Simulation summary

N on O's site in amorphous In-Zn oxide (In:Zn = 1:5), at an O site originally bonded to Zn at 2.08 Å, Zn at 2.08 Å, In at 2.20 Å, In at 2.31 Å
functional: HSE06 (relaxed in HSE06)
remark: a learned potential made the glass; not checked against measurements, and a related check on crystals missed; one site in one model; includes a lasting rearrangement of the glass
effective U of the defect: -0.49 eV

hydroxylated m-HfO$_2$($\bar{1}$11) with terminal and bridging OH coverages of 2.3 and 2.3 nm⁻², Cl atom (bonded to Hf of the surface) of intact adsorbed SiMe2Cl2, coverage 0.76 per nm²
functional: HSE06 ΔSCF on r2SCAN+rVV10 geometries
remark: not checked against measurements; partly dissociated, with a bond stretched by over 18%; at best metastable, as a reacted form is lower
core-level Cl 2p3/2 binding-energy shift (relative to Cl bonded to Si in gaseous SiMe2Cl2): -2.65 eV

melt-quenched amorphous InGaZnO$_4$ (quench rate 3 K/ps), O atom (bonded to 1 In, 1 Ga and 1 Zn; 3.42 Å from the defect) at an O vacancy holding one H (charge -1; as H on metal; the missing O was bonded to 1 In, 1 Ga and 1 Zn; nearest metals Ga at 1.6 Å, In at 1.9 Å, Zn at 1.9 Å, Ga at 3.2 Å and In at 3.5 Å)
functional: LAK on r2SCAN geometries
remark: such values missed their lab check; a learned potential made the glass; metals trap two of the electrons, and in HSE06 such forms are almost never as stable as charge +1; includes a lasting rearrangement of the glass; the sign means little, as η is near 1
C_Q (e²qQ/h) of ¹⁷O: 2.91 MHz

amorphous oxide with a metal composition of In:Ga:Zn = 1:3:2, In atom (neighbours O at 2.02, 2.15, 2.15 and 2.61 Å; nearest metal Ga at 2.94 Å; 2.02 Å from the defect) with the most spin in its sphere at an O vacancy with one H 2.4 Å away (charge 0; as H on metal; the missing O was bonded to 2 In, 1 Ga and 1 Zn; the metals nearest to the vacant site are In at 2.0 Å, In at 2.1 Å, Ga at 2.2 Å, Zn at 2.5 Å and Zn at 3.6 Å)
functional: DFT (r2SCAN)
remark: not checked against measurements; a learned potential made the glass; this method's Ga and In couplings were 30 to 70% too small in two measured radicals; the isotropic part lacks core polarization; this form is never the stable one in HSE06
isotropic hyperfine parameter a for In-115: 4551 MHz
weakest principal hyperfine coupling to the indium-115 nucleus: 4460 MHz
second-strongest principal hyperfine coupling to the indium-115 nucleus: 4464 MHz
largest-magnitude principal value of the ¹¹⁵In hyperfine tensor: 4727 MHz

RhH(PF$_3$)$_4$* → RhH(PF$_3$)$_3$* + PF$_3$* on Rh(111) with 1.9 PF$_3$/nm² preadsorbed, 1.57 nm² cell
functional: r2SCAN+rVV10//rev-vdW-DF2
remark: the same calculation in rev-vdW-DF2 missed its lab check on clean surfaces' barriers; the slab's lower magnetic state isn't used; it binds differently on the clean surface; the clean surface's value is doubtful
change in apparent activation energy relative to the clean surface, both measured from the gas phase: -0.75 eV

alpha-cristobalite SiO$_2$ (101) surface carrying 4.9 × 10¹⁴ single silanols/cm², band of the O-C stretch of CH2 bonded to C and O (mixed with the C-C stretch of CH3 bonded to C; one mode per cell) at the reacting site after the step O-H* + SiMe3(OEt) → O-SiMe2(OEt)* + CH4, 1.6 nm² cell
functional: rev-vdW-DF2
remark: the product may have lower forms
bond length averaged over the stretching bonds: 1.456 Å

amorphous Ga-Zn oxide (Ga:Zn = 1:2), O atom (bonded to 1 Ga and 2 Zn at 1.82 to 1.99 Å), defect-free, quenched sample 6
functional: r2SCAN with semicore states
remark: such values missed their lab check; a learned potential made the glass
C_Q (e²qQ/h) of ¹⁷O: 4.34 MHz

reaction Al(C2H5)2(hfac)* → Al(C2H5)2* + hfac* on Al/Cu-terminated η2-CuAl(001) (axes b < c < a), hfac: hexafluoroacetylacetonate
functional: rev-vdW-DF2
remark: this method missed its lab check; a lower path, on which other bonds change too, may exist; only an estimate, as no saddle converged
reaction barrier measured from the adsorbed reactant: 1.72 eV
transition-state energy relative to the gas-phase reactant: -1.15 eV

aluminium antimonide (AlSb) (F$\bar{4}$3m), Sb-site Si at the 30° Al-core Shockley partial, Burgers vector 1/6⟨112⟩, line along ⟨110⟩, glide plane (111), core structure: glide set, with its core atoms paired along the line, one defect per 17.5 Å of line
functional: DFT (r2SCAN)
nearest-neighbor distance of Si at the dislocation core, charge state -1: 2.42 Å
Löwdin atomic charge of Si at the dislocation core (defect charge state -1): -0.38 e
distance r from the core center, most stable site, charge state -1: 6.7 Å
percentage excess in Voronoi volume, in the pristine core, at its preferred site in charge state -1: -2.4 %

Mn at the Σ9 (114)[1$\bar{1}$0] symmetric tilt grain boundary in fcc Cu, substituting for Cu, 0.92 solute atoms per nm²
functional: LDA + Landauer transport
remark: the same calculation in r2SCAN missed its lab check on pure metals' clean boundaries; a lower structure may exist; what a magnetic solute adds depends strongly on the functional; may not be converged
spin-up specific resistance: 0.238 fΩ m²
spin-resolved specific resistance (spin down): 0.403 fΩ m²

rutile titanium(IV) oxide, complex of O-site F and O-site F, charge +1, spin 1/2, about C1 symmetry, nucleus: F with 3 Ti at 2.12 to 2.14 Å, part of the defect, 4.06 Å from the atom with the most spin
functional: r2SCAN on HSE06 geometries
remark: this charge is never the stable one; in a test radical the isotropic part was over 25% off the all-electron value
isotropic ¹⁹F hyperfine coupling constant: 0.01 MHz
anisotropic ¹⁹F hyperfine constant b (A∥ = a + 2b): 0.56 MHz

reaction N2H4* → 2 NH2* on Ir(111) precovered with 1.9 hfac per nm², 1.61 nm² cell, hfac: hexafluoroacetylacetonate
functional: harmonic transition-state theory on r2SCAN+rVV10//rev-vdW-DF2
remark: the same calculation in rev-vdW-DF2 missed its lab check on clean surfaces' barriers; the barrier may be too low, as DFT didn't follow the whole path
log10 of the rate constant of the forward reaction in s⁻¹ at 200 °C: 7.2
log10 of the rate constant of the forward reaction in s⁻¹ at 300 °C: 8.3
log10 of the rate constant of the forward reaction in s⁻¹ at 400 °C: 9.1

amorphous In-Ga-Zn oxide (In:Ga:Zn = 1:2:1), O atom (bonded to 1 In, 2 Ga and 1 Zn; to 2 In, 1 Ga and 1 Zn without the defect; 2.36 Å from the defect) at an O vacancy with one H 3.9 Å away (charge -1; as H on metal; the missing O was bonded to 1 In and 2 Ga; the metals nearest to the vacant site are In at 1.4 Å, Ga at 1.7 Å, Zn at 2.2 Å, Ga at 2.8 Å and Zn at 3.6 Å)
functional: HSE06 on r2SCAN geometries
remark: such values missed their lab check; a learned potential made the glass; metals trap two of the electrons, and in HSE06 such forms are almost never as stable as charge +1; the sign means little, as η is near 1
C_Q (e²qQ/h) of ¹⁷O: 4.39 MHz

solid-to-gas transition 2 Dy(C$_5$H$_5$)$_2$Cl → Dy$_2$C$_{20}$Cl$_2$H$_{20}$, chain structure, space group P212121, 4 formula units per primitive cell
functional: rev-vdW-DF2
remark: this method missed its lab check on differences between like compounds; this functional's sublimation energies depend on the pseudopotentials
energy of sublimation in the static-lattice approximation: 151.6 kJ/mol
sublimation enthalpy ΔH$_{sub}$ at 298 K: 145.3 kJ/mol

gaseous SnCl(NH2)3, name: triamidochlorotin
functional: binary-encounter-Bethe (BEB) theory on Hartree-Fock orbitals with an ωB97M-V threshold
remark: this method missed its lab check
σ$_{max}$ (total electron-impact ionization): 14.4 Å²

dititanium nitride (Ti$_2$N) (P4$_2$/mnm), bound I–vacancy pair, with the vacancy on the Ti site,, I next to 8 Ti and 2 N, host N displaced off the lattice sites, including the vacancy's formation, I taken from I2 gas, removed Ti referred to the pure element
functional: PBEsol on rescaled r2SCAN geometries
remark: not checked against measurements
heat of solution without zero-point correction: 4.75 eV
zero-point-corrected dissolution energy (zero-point term from r²SCAN): 4.77 eV

diamond (carbon), Zn at a substitutional site, net spin 2 μB at charge 0 and 1 μB at charge -1
functional: DD-r2SCAN
remark: the spin is unsure; such values missed their lab check
vertical emission energy for radiative capture of an electron by the defect in charge state 0: 3.34 eV
vertical defect-to-conduction-band transition energy, initial charge -1: 3.68 eV
vertical luminescence energy for valence-band hole capture, initial defect charge -1: 1.90 eV
vertical photoionisation energy for hole release from charge state 0: 2.25 eV

NH-terminated TiN(111) (1 ML of NH on the sites of the next N layer), Cl atom (bonded to B; accepting 2 H bonds from N; one of 3 alike) of intact adsorbed BCl3, coverage 1.08 per nm²
functional: RPBE ΔSCF on r2SCAN+rVV10 geometries
remark: not checked against measurements; an idealized termination
ΔBE(Cl 2p3/2) vs. Cl bonded to B in BCl$_3$(g) (adsorbate-free surface work function Φ added): -5.33 eV

gas-phase oxidative insertion of Rh(cod)(acac) into CH$_3$OH to form RhH(CH$_3$O)(cod)(acac), acac: acetylacetonate, cod: 1,5-cyclooctadiene
functional: ωB97X-D3(BJ)
remark: a species has a lower, rearranged form
O···H separation in the product after cleavage of this bond: 2.41 Å
product Mayer bond order for the broken oxygen–hydrogen bond: 0.02
newly formed Rh–O bond distance in the product: 1.97 Å
Rh-O Mayer BO (bond formed, product): 0.72
newly formed Rh–H bond distance in the product: 1.51 Å
Rh-H Mayer BO (bond formed, product): 0.86

clean GaAs(001)-β2(2×4), reaction Zn(C2H5)2(g) → ZnC2H5* + C2H5* (dissociative adsorption) at the two atoms of one dimer (bare As and bare As), the dimer is a top one, 2.55 nm² cell
functional: HSE06-D3(BJ)//r2SCAN+rVV10
remark: not checked against measurements
pre-reaction adsorption energy, negative when bound: -0.83 eV
reaction energy relative to the separated reactants: -1.57 eV

adsorbed layer of CN on Al-terminated NiAl(100), 1.0 nm² cell
functional: rev-vdW-DF2
remark: not checked against measurements
average formation energy per adsorbate at a coverage of 1.0 nm⁻², relative to gas-phase CH$_4$, NH$_3$ and H$_2$: 1.48 eV
average formation energy per adsorbate at a coverage of 3.0 nm⁻², relative to gas-phase CH$_4$, NH$_3$ and H$_2$: 1.67 eV
average formation energy per adsorbate at a coverage of 4.0 nm⁻², relative to gas-phase CH$_4$, NH$_3$ and H$_2$: 1.74 eV
average formation energy per adsorbate at a coverage of 6.0 nm⁻², relative to gas-phase CH$_4$, NH$_3$ and H$_2$: 1.84 eV
average formation energy per adsorbate at a coverage of 7.0 nm⁻², relative to gas-phase CH$_4$, NH$_3$ and H$_2$: 1.93 eV
average formation energy per adsorbate at a coverage of 8.0 nm⁻², relative to gas-phase CH$_4$, NH$_3$ and H$_2$: 2.04 eV

polar orthorhombic (Pca21) Hf0.5Zr0.5O2 with N on 3.12% of the anion sites and compensating vacancies on 1.56% of the O sites, clamped to the polar phase's (001) plane at -2% biaxial strain, in its own lowest orientation, one quasi-random Hf16Zr16O61N2 cell
functional: r2SCAN+rVV10
remark: not checked against measurements
shortest cell edge in the pseudocubic setting: 4.941 Å
intermediate-length cell edge in the pseudocubic setting: 5.143 Å
long-axis lattice parameter of the pseudocubic cell: 5.272 Å

rhombohedral lanthanum aluminium oxide (R$\bar{3}$c), La-site Rh
functional: DD-RSH-CAM
shortest Rh–O bond length, q = -3: 2.42 Å
rhodium displacement from the lattice site in the -3 charge state: 0.47 Å

oxidation of the Ge–Ge bond in the germanium cluster model GeH$_2$(GeH$_3$)–GeH$_3$ by HO$_2$⁻ in aqueous solution, 1 further explicit water, etchant at 1 mol/L, one-step oxidation
functional: PBE0-D3(BJ)/SMD//B3LYP-D4
remark: this method missed its lab check; the change with temperature is unreliable; with so few waters the barrier may be far off; ωB97M-V's barriers for Ge and SiGe are far above those from measured etch rates
log10 of the reaction rate per bond in 1/s from the Eyring equation at 80 °C with 1 M etchant: -3.0